{"formula": "YRhIn2", "sg": "Cmcm", "xc": "PBEsol+DMFT", "largest lasting moment of a d shell in the paramagnet [μB]": 0.000, "largest instantaneous moment of a d shell [μB]": 1.147, "mass enhancement of the quasiparticles": 1.024}
{"formula": "Mo6AlPt", "sg": "Pm-3", "case": "1 + 1 superlattice", "xc": "PBEsol+DMFT", "largest lasting moment of a d shell in the paramagnet [μB]": 0.000, "largest instantaneous moment of a d shell [μB]": 1.767, "mass enhancement of the quasiparticles": 1.099}
{"formula": "Ni2SnTe2", "case": "sheet", "xc": "PBEsol+DMFT", "largest lasting moment of a d shell in the paramagnet [μB]": 0.056, "largest instantaneous moment of a d shell [μB]": 0.977, "mass enhancement of the quasiparticles": 1.177}
{"formula": "CoAuCuIn", "sg": "P4_2/mmc, tetragonal", "xc": "PBEsol+DMFT", "remark": "not the ground state", "largest lasting moment of a d shell in the paramagnet [μB]": 0.631, "largest instantaneous moment of a d shell [μB]": 1.514, "mass enhancement of the quasiparticles": 1.981}